Computed values

[r2SCAN shifted to the HSE06 gap + SOC] Ag3At2Cl (space group Imm2, #44): long-wavelength index of refraction = 2.57, high-frequency dielectric constant ε∞ = 6.61, RI at 589 nm = 2.76, birefringence in the long-wavelength limit = 0.123, Δn at 589 nm = 0.259, direct absorption edge (α = 1 μm⁻¹) = 1.36 eV
[r2SCAN+rVV10] C5H6BiCl4N (space group Cc, #9): b-axis hole effective mass = 1.1 m₀, effective hole mass parallel to a = 1.1 m₀, effective hole mass along the ab-plane normal = 12 m₀
[DFT-r2SCAN] Ta3Nb4Mn (space group P4/mmm): total magnetic moment per atom = 0.00 μ_B/atom
[r2SCAN+rVV10] Sn3SeS2 (space group P-3m1, #164): interband ε2 at 3 eV = 21, interband ε2 at 5 eV = 5.7
[DFT-r2SCAN] Ca5NbN5 (space group Pbcm): formation enthalpy = -1.27 eV/atom
[DFT-r2SCAN] Ta3VCr8 (space group P3m1, #156): interband ε2 at 3 eV = 26, interband ε2 at 5 eV = 12
[DFT-r2SCAN] ScMn4Si2 (space group P42/mnm): scandium 3d density of states at the Fermi energy per eV per scandium atom = 0.43, manganese 3d density of states at the Fermi energy per eV per manganese atom = 0.73, silicon 3p density of states at the Fermi energy per eV per silicon atom = 0.21
[r2SCAN+rVV10] K3InPa2Te6 (space group C2/m, #12): total magnetic moment per atom = 0.00 μ_B/atom
[DFT-r2SCAN] Ta4VGe3 (space group I4/mcm, #140): shear elastic modulus = 111 GPa, tensile modulus = 281 GPa, Poisson ratio (ν) = 0.27, mass per unit volume = 13 g/cc, bulk modulus = 202 GPa, Ranganathan–Ostoja-Starzewski anisotropy index = 0.16
[r2SCAN+rVV10] Rb6BaCl8 (space group Fm-3m, #225): average Bader charge of Rb = 0.86 e, average Bader charge of Ba = 1.58 e, average Bader charge of Cl = -0.84 e
[r2SCAN+rVV10 shifted to the HSE06 gap] YCuMnTe3 (space group Cmcm): refractive index along the a axis at 589 nm = 3.32, RI at 589 nm (along b) = 3.59, refractive index nc at 589 nm = 4.13
[DFT-r2SCAN] Sr2MgIr3Sb4 (space group P-4m2, #115): interband ε2 at 3 eV = 7.2, interband ε2 at 5 eV = 8.1
[DFT-r2SCAN] TiAgAl6 (space group P-6m2, #187): Ti 3d orbital occupancy per atom = 3.2, occupied Ti 3d band center relative to the Fermi level = -1.43 eV, Ag 4d orbital occupancy per atom = 9.7, occupied Ag 4d band center relative to the Fermi level = -6.00 eV, Al 3p orbital occupancy per atom = 2.2, occupied Al 3p band center relative to the Fermi level = -4.07 eV
[DFT-r2SCAN] Ti2NbCu2Zn5 (space group P4/mbm, #127): Ti 3d orbital occupancy per atom = 3.1, occupied Ti 3d band center relative to the Fermi level = -1.67 eV, Nb 4d orbital occupancy per atom = 5.0, occupied Nb 4d band center relative to the Fermi level = -1.90 eV, Cu 3d orbital occupancy per atom = 9.7, occupied Cu 3d band center relative to the Fermi level = -3.99 eV
[DFT-r2SCAN] PaHSe (space group P-6m2, #187): dNN(Pa–H) = 2.25 Å, dNN(Pa–Se) = 3.03 Å
[r2SCAN+U] CoSnTeO6 (space group P-31c, #163): largest spin magnetic moment in an atom-centered sphere = 2.68 μB, average spin splitting in the highest 1 eV of occupied states = 0.013 eV, avg. spin splitting (CBM to CBM + 1 eV) = 0.003 eV, energy difference E_non-AM − EAM between the most stable non-altermagnetic and altermagnetic orders = 1.6 meV per magnetic atom
[DFT-r2SCAN] ScAg8Zn2 (space group C2/m, #12): R(450 nm) = 70 %, R(550 nm) = 71 %, R(633 nm) = 72 %, R(650 nm) = 72 %
[DFT-r2SCAN] Ta2Co3Ru (space group P63/mmc, #194): calculated energy band gap = 0.00 eV
[DFT-r2SCAN] Ba3ZnRuIrO9 (space group P-3m1, #164): hole effective mass in the ab plane = 4.6 m₀
[r2SCAN+rVV10] RaAl2Cl8 (space group P2/c, #13): Al 3p orbital occupancy per atom = 1.5, Cl 3p orbital occupancy per atom = 5.5, mean energy of the filled chlorine 3p states measured from the valence band edge = -1.30 eV
[DFT-r2SCAN] CaAu2Zn2In (space group P-3m1, #164): average Bader volume of Ca = 14.0 Å³, average Bader volume of Au = 27.4 Å³, average Bader volume of Zn = 16.3 Å³, average Bader volume of In = 18.8 Å³
[DFT-r2SCAN] Ca4IrSb (space group C2/c, #15): Ir magnetic moment = 0.04 μB
[DFT-r2SCAN] PtCuAu2 (space group R3m): cell volume per atom = 15.6 Å3/atom
[DFT-r2SCAN] TiVN2 (space group P4/mmm, #123): real part of the dielectric function at 633 nm = -13, imaginary relative permittivity (2nk) at 633 nm = 19